We ran ωB97M-V//ωB97X-D3(BJ) on gaseous OsH3⁻ (triplet, anion of: osmium trihydride) (remark: a ground state's spin is unsure) and found that its ΔE_elec(singlet − triplet) is 0.11 eV and its E_elec(S = 2) − E_elec(S = 1) is 0.34 eV.